First-principles data

NH on clean Mo(110), molecularly adsorbed at 0.89 per nm² | rev-vdW-DF2 (remark: the same calculation in r2SCAN+rVV10 missed its lab check) | ΔE_ads (negative means binding) -6.04 eV
the reaction TiBr4(g) + SiCl4(g) + 4 H2(g) → TiSi(s) + 4 HBr(g) + 4 HCl(g) | optB88-vdW//rev-vdW-DF2 (remark: this method missed its lab check, putting depositions too far uphill) | E_elec(products) − E_elec(reactants) 6.83 eV | ΔG_rxn (200 °C, each gas at 1 bar) 5.30 eV | ΔG_rxn (300 °C, each gas at 1 bar) 4.99 eV | ΔG_rxn (400 °C, each gas at 1 bar) 4.69 eV
aqueous acid attack by H3O⁺ on cluster-modeled GaP (Ga(OH)2(H2O)-PH2) with hydrolytic Ga-P bond rupture, microsolvated by 6 additional H2O, c(etchant) = 1 mol/L, bond hydrolysis | ωB97M-V/SMD//B3LYP-D4 (remark: this method missed its lab check; the metal has fewer neighbors than in many solids, so may react far more easily than its film; the metal may hold too few waters; ωB97M-V's barriers on metals are below measured ones) | effective activation Gibbs energy at 25 °C (maximum rise above the lowest preceding minimum, reactants included) 71.8 kJ mol⁻¹ | log10 of the per-bond transition state theory rate in s⁻¹ at 25 °C in 1 M etchant 0.2
InGaZnO4 in the amorphous state, O atom (bonded to 1 In, 1 Ga and 1 Zn; to 1 In, 1 Ga and 2 Zn without the defect; 2.51 Å from the defect) at interstitial H (charge -1; as a hydroxyl; nearest metals Zn at 2.5 Å, Zn at 2.6 Å, In at 2.6 Å, In at 2.8 Å and Ga at 2.9 Å) | r2SCAN meta-GGA (remark: not checked against measurements; a learned potential made the glass; metals trap two of the electrons, and in HSE06 such forms are almost never as stable as charge +1; includes a lasting rearrangement of the glass; without the cell's charged background, about 0.2 eV higher per unit of positive charge; with the core hole its sign may differ) | O 1s binding energy shift in the initial-state approximation, relative to the O mean in the pristine film -0.88 eV | ΔEB(O 1s, initial state) with respect to the same site in the defect-free cell -0.69 eV
Mo-terminated A15 Mo3Al(110) with a flat, clean surface, cut with its top layer 0.87 Å above the next (Mo) layer, termination variant 1, primitive surface cell | r2SCAN + Boltzmann transport (remark: this method missed its lab check on pure metals) | 1 - p (0 for a specular surface) 0.215 | (ρ_film − ρ0)·t/2 for a thick film with two identical surfaces, averaged over current directions 4.95 μΩ cm nm | resistivity increase due to surface scattering times film thickness, per surface, for thick films carrying current along [001] 4.40 μΩ cm nm | resistivity increase due to surface scattering times film thickness, per surface, for thick films carrying current along [1-10] 5.52 μΩ cm nm | diffuse scattering fraction 1 - p before relaxation (0 for specular scattering) 0.212 | thickness-normalized surface resistivity contribution, Δρ·t per surface, thick film, hypothetical perfectly diffuse surface 23.09 μΩ cm nm
amorphous HfO2 with 6.7 OH groups/nm², Cl atom (in Cl3Hf; bonded to Hf, and to Hf of the surface) of the adsorbed product of the step O-H* + HfCl4 → O-HfCl3* + HCl, adsorbed at an areal density of 0.84/nm² | r2SCAN+rVV10 (remark: one small patch, and a learned potential made the glass; the product may have lower forms) | interatomic distance between bonded Cl and Hf atoms 2.47 Å | adsorbate–substrate bond distance d(Cl–Hf) 2.88 Å | height z (z = 0 at the top heavy atom of the adsorbate-free surface) -0.5 Å
Gd-substituted Ga0.75Sc0.25N in the rocksalt structure (Gd cation-site fraction 8.33%), fully relaxed, single Ga32Sc12Gd4N48 SQS | r2SCAN+rVV10 | average Bader charge per Ga atom 1.67 e | average Bader charge per Sc atom 1.92 e | average Bader charge per Gd atom 1.92 e | average Bader charge per N atom -1.75 e
cubic rocksalt (B1) Al0.67Sc0.33N doped with hafnium on 12.5% of the cation sites, charge-balanced by vacancies on 4.17% of the cation sites, fully relaxed, single Al24Sc16Hf6N48 SQS | DFT-LDA (remark: the same calculation in r2SCAN+rVV10 missed its lab check) | relative energy with respect to the wurtzite phase -57.2 meV per formula unit
gaseous ZnCl2(OH2)⁻, doublet, in loosely held pieces, anion of: aquadichlorozinc | ωB97X-D3(BJ) | Zn partial atomic charge (Hirshfeld) 0.06 e | Hirshfeld partial charge on each chlorine atom -0.45 e | spin population (Hirshfeld) of the zinc atom 0.81 | per-atom Cl Hirshfeld spin population 0.10
substitutional defect O_S in an unsupported 1T-ZrS2 sheet one monolayer thick | HSE06 hybrid DFT (remark: the defect holds the carrier little better than the perfect sheet does; such values missed their lab check) | (2+/0) charge transition level above the VBM -0.13 eV | (2+/0) charge transition level below the CBM 2.19 eV | (+2/0) transition level referenced to vacuum -7.24 eV
Al0.83Sc0.17N (wurtzite, compensated vacancies, cation sites 4.17% vacant, N sites 4.17% vacant), zero stress, single Al38Sc8N46 SQS, homogeneous polarization switching via the nonpolar h-BN-like phase | DFT-LDA (remark: not checked against measurements) | switching barrier Eb 54.2 meV per formula unit | energy of the switched state relative to the initial state, with the dopant sites unchanged 0.8 meV per formula unit
amorphous 1:1:2 indium-gallium-zinc oxide, O atom (bonded to 2 In, 1 Ga and 1 Zn; to 1 In, 1 Ga and 1 Zn without the defect; 2.96 Å from the defect) at an O vacancy holding two H (charge 0; as two H on metals; the missing O was bonded to 1 In, 1 Ga and 2 Zn; nearest metals In at 1.9 Å, Zn at 2.4 Å, Zn at 2.4 Å, Ga at 2.7 Å and Zn at 3.4 Å) | r2SCAN meta-GGA (remark: such values missed their lab check; a learned potential made the glass; includes a lasting rearrangement of the glass) | oxygen-17 quadrupolar coupling C_Q 1.59 MHz | electric field gradient asymmetry parameter 0.80
amorphous GaZnO_x (Ga/Zn = 1/1), Zn atom (neighbours O at 1.94, 2.00, 2.04 and 2.44 Å; nearest metal Ga at 2.65 Å; 2.19 Å from the defect) at an O vacancy (charge +1; the missing O was bonded to 1 Ga and 2 Zn; nearest metals Ga at 1.5 Å, Zn at 2.1 Å, Zn at 2.2 Å, Ga at 2.9 Å and Ga at 3.2 Å) | LAK on r2SCAN geometries (remark: a learned potential made the glass; this form is never the stable one in HSE06) | site-projected s spin magnetisation (PAW sphere) 0.051 electrons | p-projected spin density integrated over the atomic PAW sphere 0.045 electrons | d contribution to the atomic spin moment inside the PAW sphere 0.008 electrons
amorphous 1:1:4 indium-gallium-zinc oxide, H atom (neighbours Ga at 1.73 Å (which has 3 O), Zn at 1.73 Å (3 O), Zn at 1.96 Å (3 O); nearest O at 2.75 and 2.84 Å) at an O vacancy holding two H (charge 0; as two H on metals; the missing O was bonded to 1 Ga and 2 Zn; nearest metals Zn at 1.8 Å, Zn at 1.9 Å, Ga at 2.4 Å, Zn at 3.3 Å and Ga at 3.3 Å) | r2SCAN meta-GGA (remark: such values missed their lab check, which had only other elements; a learned potential made the glass) | ²H quadrupolar coupling constant (C_Q) -0.044 MHz | electric field gradient asymmetry parameter 0.59
Cl-terminated Si(100)-(2×1), one Cl per surface dimer atom, reaction HfCl4 → HfCl3* + Cl* (opening one of the surface's Si-Si bonds), surface cell area 1.18 nm², p = 10 Pa | transition-state theory on r2SCAN+rVV10 (remark: this method missed its lab check on sticking probabilities; a higher saddle may lie on the way; a lower path may exist; the saddle covers only part of the step; with estimated vibrations) | log10 of the attempt frequency for reaction from the adsorbed state in s⁻¹ at 250 °C 11.3 | log k (base 10, k in s⁻¹) for the surface reaction from the adsorbed state at 250 °C -11.2
an N dangling bond (backed by three Ga) near the interface of HfO2 on GaN(0001), 1.2 Å into the GaN from interface 2, the N face, (000-1), of GaN against HfO2 | HISS (remark: one site in one model; the same calculation in HSE06 failed its lab check on Si and SiC) | thermodynamic charge transition level ε(0/-1) referenced to the GaN valence band maximum 1.21 eV